Relaxed structures from a DFT study of La on Hf's site next to P on Si's site in HfSiO4 (I41/amd)

They can include metastable forms, forms that only their symmetry keeps from distorting, and reference structures, such as a clean host or a free molecule. Many lattices were held, and may come from another functional. Learned potentials proposed many of the starting structures, and made any amorphous part.

A supercell with the defect (29 Hf, 1 La, 120 O, 1 P and 29 Si atoms, charge -1, net moment 1 μB), relaxed in HSE06:
180
Lattice="9.8718 3.2906 8.9562 3.2906 -9.8718 -8.9562 -3.2906 9.8718 -8.9562" pbc="T T T"
O -0.013 0.436 -16.75
Si -0.017 1.65 -15.672
O 1.212 -1.641 -15.259
O 1.187 1.653 -14.587
Hf 3.263 1.647 -14.198
O 3.267 -0.426 -13.772
O -0.023 3.723 -13.096
Si 3.306 -1.636 -12.688
Hf -0.049 1.652 -12.69
O 2.084 -4.909 -12.271
O 4.301 1.656 -12.321
O 1.936 1.657 -12.225
O 4.503 -1.675 -11.584
O 2.081 -1.644 -11.617
Si 3.291 -4.929 -11.185
Si 3.172 1.65 -11.183
Hf -0.004 4.931 -11.191
O -0.044 0.432 -10.766
O -0.053 2.869 -10.766
O 6.58 0.327 -10.625
O 6.577 2.911 -10.619
O 3.291 -6.147 -10.113
O 3.276 -3.724 -10.097
O 3.25 0.433 -10.104
O 3.252 2.858 -10.093
Hf 3.281 -8.223 -9.701
Hf 3.297 -1.646 -9.699
Si 6.578 1.622 -9.65
Si -0.023 1.651 -9.694
Hf 3.285 4.936 -9.689
O 5.358 -1.706 -9.259
O 1.222 -1.643 -9.303
O -1.214 4.949 -9.278
O 1.21 4.927 -9.291
O 5.35 4.972 -9.261
O 5.351 -4.954 -8.6
O 5.356 1.628 -8.574
O 7.801 1.629 -8.575
O 1.199 1.66 -8.622
O -1.209 8.215 -8.628
Hf 3.276 -4.937 -8.201
Si 6.583 -1.667 -8.197
Hf 3.283 1.651 -8.201
Si 0.004 4.942 -8.203
Si 6.574 4.944 -8.197
O 3.286 -7.009 -7.796
O 3.278 -2.864 -7.792
O 3.297 -0.432 -7.797
O 3.278 3.731 -7.787
O 3.255 6.157 -7.794
O 6.587 -2.872 -7.105
O 6.585 -0.445 -7.125
O 0.002 3.732 -7.118
O 6.58 3.721 -7.126
O 0.028 6.159 -7.126
O 6.564 6.151 -7.103
Hf 6.573 -4.944 -6.701
Si 3.3 -1.647 -6.72
Hf -0.008 1.649 -6.717
Hf 6.581 1.64 -6.706
Si 3.28 4.949 -6.704
Hf 0.002 8.248 -6.733
O 2.077 8.438 -6.412
O 2.059 -4.947 -6.298
O 4.488 -4.931 -6.3
O 2.075 1.645 -6.303
O 4.502 1.64 -6.292
O 8.658 1.648 -6.287
O 4.43 8.147 -6.247
O 4.522 -1.653 -5.649
O 2.093 -1.647 -5.637
O 8.665 -1.609 -5.639
O 2.08 4.913 -5.604
O 4.505 4.898 -5.639
O 8.633 4.94 -5.644
P 3.181 7.905 -5.265
Si 3.277 -4.94 -5.221
Hf 6.598 -1.651 -5.227
Si 3.288 1.625 -5.222
Si 9.875 1.66 -5.218
Hf 0.005 4.946 -5.218
Hf 6.56 4.933 -5.217
O 6.561 -6.142 -4.822
O 6.587 -3.722 -4.796
O 0.006 0.446 -4.826
O 6.579 0.427 -4.808
O -0.009 2.87 -4.802
O 6.584 2.855 -4.812
O 0.055 7.029 -4.824
O 6.562 7.013 -4.784
O 9.879 -3.607 -4.17
O 3.146 9.1 -4.233
O 3.295 -3.727 -4.145
O 3.3 0.411 -4.147
O 9.882 0.453 -4.129
O 3.288 2.824 -4.129
O 9.861 2.871 -4.138
O 3.605 6.894 -4.003
Si 6.578 -4.942 -3.722
Hf 3.333 -1.659 -3.744
Hf 9.879 -1.609 -3.714
Si -0.007 1.648 -3.731
Si 6.581 1.643 -3.731
Hf 3.297 4.872 -3.695
Si 6.573 8.242 -3.719
O 5.389 -1.658 -3.33
O 1.341 -1.644 -3.283
O 7.808 -1.639 -3.323
O 1.218 4.946 -3.302
O 5.361 4.877 -3.306
O 7.77 4.952 -3.32
O 1.213 1.636 -2.659
O 5.367 1.645 -2.652
O 7.797 1.647 -2.654
O 5.359 -4.95 -2.649
O 7.783 -4.933 -2.632
O 7.798 8.237 -2.648
O 5.386 8.304 -2.611
Hf 9.865 -4.939 -2.222
Si 6.596 -1.653 -2.246
Hf 3.287 1.617 -2.235
Hf 9.878 1.659 -2.231
Si 6.569 4.94 -2.23
Hf 3.308 8.158 -2.213
O 3.319 -2.875 -1.826
O 9.858 -2.849 -1.813
O 3.319 -0.438 -1.824
O 9.864 -0.422 -1.801
O 3.281 3.69 -1.804
O 3.267 6.109 -1.781
O 6.583 -2.86 -1.162
O 6.586 -0.433 -1.183
O 6.59 3.731 -1.158
O 6.56 6.161 -1.158
O 6.627 10.32 -1.139
Si 3.292 -1.658 -0.756
Hf 6.587 1.655 -0.763
Si 9.86 -1.644 -0.726
Si 3.275 4.897 -0.715
Hf 6.584 8.245 -0.734
O 2.067 1.643 -0.354
O 11.087 -4.896 -0.309
O 4.497 1.64 -0.33
O 8.67 1.653 -0.338
O 4.517 8.165 -0.305
O 4.503 -1.65 0.314
O 11.076 -1.661 0.35
O 8.652 -1.639 0.371
O 4.495 4.911 0.352
O 8.646 4.944 0.352
Hf 6.561 -1.622 0.724
Si 3.271 1.649 0.739
Si 9.885 1.644 0.743
Hf 6.572 4.947 0.753
Hf 6.582 11.525 0.754
O 6.619 0.447 1.069
O 6.581 2.882 1.106
O 6.599 7.027 1.172
O 6.579 9.453 1.157
O 3.212 0.429 1.804
O 9.913 0.418 1.809
O 3.234 2.869 1.809
O 9.919 2.869 1.809
Si 6.581 1.648 2.163
Si 6.591 8.247 2.245
Hf 9.855 -1.649 2.265
O 5.365 4.974 2.652
O 7.79 4.968 2.652
O 5.281 1.646 3.119
O 7.872 1.639 3.134
O 7.811 8.277 3.316
Hf 9.892 1.653 3.716
Si 6.578 5.031 3.737
O 9.874 -0.438 4.129
O 6.572 3.886 4.861
La 6.574 1.569 5.196
O 8.851 1.651 5.592
O 8.662 4.947 6.32
Si 9.984 1.653 6.726
O 9.908 2.865 7.809
